Simulation summary

We ran LAK on r2SCAN geometries on an H atom (neighbours Ga at 1.62 Å (which has 3 O), In at 2.21 Å (5 O); nearest O at 2.58 and 2.96 Å) at an O vacancy holding two H (charge +2; as one H on metal and a hydroxyl; the missing O was bonded to 2 In and 1 Ga; nearest metals Ga at 1.8 Å, In at 2.1 Å, In at 3.0 Å, Ga at 3.7 Å and Ga at 3.7 Å) in amorphous-phase InGaZnO4 (remark: such values missed their lab check, which had only other elements; a learned potential made the glass) and found that its ²H quadrupole coupling C_Q (eQV_zz/h) is 0.062 MHz and its electric-field-gradient (EFG) asymmetry η is 0.34.